DFT results

A neutral Sb interstitial in CoZnSb (space group F-43m) (24-atom cell) was studied in r2SCAN+rVV10, where its density of electronic states g(E) within roughly 0.4 eV on either side of the Fermi level equals 0.553 states/eV per atom.
A neutral Ca vacancy (next to 7 Au, 1 Ca and 6 Sn) in Ca2Au3Sn2 (space group C2/m) (42-atom cell) was studied in WC, where its density of electronic states g(E) within roughly 0.4 eV on either side of the Fermi level equals 0.373 states/eV per atom.
Within r2SCAN+SOC, Mn at the Sc position in AlB2-type ScB2 (substituted fraction x = 1/8) is found to have a density of electronic states g(E) within roughly 0.4 eV on either side of the Fermi level of 0.274 states/eV per atom, a maximum local spin moment of 3.305 Bohr magnetons and a maximum magnitude of the site-projected orbital moment of 0.001 Bohr magnetons.
A neutral Sb-on-Pd antisite defect in Pd3SbO8 (space group R-3m) (supercell size: 24 atoms) was studied in OFR2, where its density of electronic states g(E) within roughly 0.4 eV on either side of the Fermi level equals 0.449 states/eV per atom.
Within LDA, a neutral S-site vacancy in Zr3N2S (space group P63/mmc) (supercell size: 48 atoms) is found to have a density of electronic states g(E) within roughly 0.4 eV on either side of the Fermi level of 0.365 states/eV per atom.
Within r2SCAN, In at the Ag position in UAgCu4 (space group F-43m) (with 25% indium) (remark: not the ground state; doubtful: the cell isn't fully relaxed) is found to have a density of electronic states g(E) within roughly 0.4 eV on either side of the Fermi level of 0.714 states/eV per atom, a spin polarization near EF of 45.14 %, a total magnetic moment per cell of 9.078 Bohr magnetons and a maximum local spin moment of 2.333 Bohr magnetons.
Within OFR2, ScTi3 (space group P63/mmc) is found to have a density of electronic states g(E) within roughly 0.4 eV on either side of the Fermi level of 1.223 states/eV per atom.
Al at the Ga position (4-fold site) in BaAu2Ga2 (space group P4/nmm) (substituted fraction x = 1/16) was studied in HSE06, where its density of electronic states g(E) within roughly 0.4 eV on either side of the Fermi level equals 0.472 states/eV per atom.